Simulation summary

Within r²SCAN+U, the (0 1 0) monoclinic NaMnF₄ surface in P2₁/c (outermost layer F, subsurface F) is found to have a local moment on the manganese atoms nearest the surface of 3.20 μB.

the (1 1 0) tetragonal Mo₅As₄ surface in I4/m (outermost layer As, subsurface Mo) was studied in r2SCAN meta-GGA, where its outward displacement of the outermost As atoms relative to the slab centre equals 0.09 angstrom.

Within HSE06 hybrid DFT, Na on Zn's site next to interstitial H in zinc-blende ZnS in F-43m is found to have a (0/2-) thermodynamic transition level above the valence band edge of 2.82 eV and a (0/2-) thermodynamic transition level below the conduction band edge of 0.56 eV.

Within r²SCAN with HSE06 band edges, interstitial germanium in chalcopyrite zinc germanium phosphide in I4̄2d is found to have a ZPL position for hole capture by a center of charge +1 of 1.08 eV, an E_rel (h⁺ capture at q = +1) of 0.16 eV, a mean phonon energy ħω for hole capture at q = +1 of 27 meV, a lower bound on the Huang–Rhys factor S for hole capture in charge state +1 of 6.0, a ΔE_b (classical, nonradiative hole capture, q = +1) of 1.28 eV and an emission maximum assuming radiative hole capture by a center of charge +1 of 0.92 eV.

Within r²SCAN with HSE06 band edges, arsenic incorporated on the silicon sublattice in tetragonal CdZnSi₂P₄ in I4̄ (site 2b at 0 0 0.5) is found to have a (+/0) thermodynamic transition level above the valence band edge of 1.59 eV, a (+/0) thermodynamic transition level below the conduction band edge of 0.54 eV, a (0/-) thermodynamic transition level above the valence band edge of 1.91 eV and a (0/-) thermodynamic transition level below the conduction band edge of 0.22 eV.

Within r2SCAN meta-GGA, the (0 1 0) monoclinic Li₂CoGeS₄ surface in Pc (outermost layer LiCoS₂, subsurface S) is found to have a surface energy σ of 0.48 J m-2.

The (010) surface of MnRu6Si5 in Cmmm (ending in Ru2Si2 over MnRu2Si) was studied in r2SCAN meta-GGA, where its work function Φ equals 5.00 eV.

the (0001) rhombohedral La₁₁Mn₃C₁₈ surface in R3̄ (outermost layer La, subsurface La₉Mn₃C₁₈) was studied in r2SCAN meta-GGA, where its outward displacement of the outermost La atoms relative to the slab centre equals -0.93 angstrom.

Zr on Hf's site next to a vacancy of Hf in monoclinic HfO2 in P21/c was studied in PBE0 (remark: the host may rearrange around Zr_Hf–v_Hf(0); the host may rearrange around v_Hf(0)), where its pair binding energy (Zr_Hf× + Vac_Hf× → (Zr_Hf–Vac_Hf)×, energy released on pairing) equals 0.04 eV.

the (2 1 3) tetragonal PrPS₄ surface in I4₁/acd (outermost layer S (out of PS), subsurface 2 S (out of Pr₂S₂), S (out of 3 S), 2 S (out of 3 S), 2 Pr (out of Pr₂S₂), P (out of PS) and P₃S₃) was studied in r2SCAN meta-GGA, where its surface energy σ equals 0.34 J m-2.

A pair made of a vacant oxygen site and indium incorporated on the gallium sublattice in monoclinic gallium(III) oxide was studied in r2SCAN meta-GGA, where its (2+/0) thermodynamic transition level above the valence band edge equals 1.66 eV.

An interstitial hydrogen atom in orthorhombic AgAlP₂S₆ in Fdd2 (in the growth that favours it most) was studied in r²SCAN with HSE06 band edges, where its energy of defect formation with the Fermi level at the gap centre equals 1.56 eV.